First-principles data

Zr3C (R-3m), dilute Sn solute / r2SCAN meta-GGA / solution enthalpy ΔH_sol of tin -2.23 eV / tin solution energy E_sol at saturation -0.49 eV / V(cell with one Sn solute) − V(pristine cell) -3.0 Å3
CuGe3Y2 (Fmmm), Sn as a dilute alloying solute / r2SCAN meta-GGA / solution enthalpy ΔH_sol of tin 0.72 eV / tin solution energy E_sol at saturation 0.72 eV / V(cell with one Sn solute) − V(pristine cell) 10.4 Å3
zeta-Fe2N-type CW2, Sn as a dilute alloying solute / r2SCAN meta-GGA / solution enthalpy ΔH_sol of tin 3.75 eV / tin solution energy E_sol at saturation 3.75 eV / V(cell with one Sn solute) − V(pristine cell) 4.7 Å3
CHf6N2 (P-31m), Sn as a dilute alloying solute / r2SCAN meta-GGA / solution enthalpy ΔH_sol of tin 2.02 eV / tin solution energy E_sol at saturation 3.10 eV / V(cell with one Sn solute) − V(pristine cell) 1.4 Å3
TaNb3C4 (Cmmm), dilute Sn solute / r2SCAN meta-GGA / solution enthalpy ΔH_sol of tin 4.16 eV / tin solution energy E_sol at saturation 4.16 eV / V(cell with one Sn solute) − V(pristine cell) 3.9 Å3
CN3Ti4 (Pm-3m), Sn as a dilute alloying solute / r2SCAN meta-GGA / solution enthalpy ΔH_sol of tin 4.42 eV / tin solution energy E_sol at saturation 4.42 eV / V(cell with one Sn solute) − V(pristine cell) 6.5 Å3
Si4Zr5 (P41212), Sn as a dilute alloying solute / r2SCAN meta-GGA / solution enthalpy ΔH_sol of tin -0.12 eV / tin solution energy E_sol at saturation 0.58 eV / V(cell with one Sn solute) − V(pristine cell) 9.6 Å3
tau-boride Al2B6Co21, Sn as a dilute alloying solute / r2SCAN meta-GGA / solution enthalpy ΔH_sol of tin 0.10 eV / tin solution energy E_sol at saturation 0.10 eV / V(cell with one Sn solute) − V(pristine cell) 5.2 Å3
In3N2Zr7 (Cmmm), Sn as a dilute alloying solute / r2SCAN meta-GGA / solution enthalpy ΔH_sol of tin -0.83 eV / tin solution energy E_sol at saturation 0.39 eV / V(cell with one Sn solute) − V(pristine cell) -0.1 Å3
C3TaTi2 (Pnma), Sn as a dilute alloying solute / r2SCAN meta-GGA / solution enthalpy ΔH_sol of tin 4.54 eV / tin solution energy E_sol at saturation 4.54 eV / V(cell with one Sn solute) − V(pristine cell) 3.9 Å3
PtSi2 (Pnnm), Sn as a dilute alloying solute / r2SCAN meta-GGA / solution enthalpy ΔH_sol of tin 0.60 eV / tin solution energy E_sol at saturation 0.60 eV / V(cell with one Sn solute) − V(pristine cell) 9.1 Å3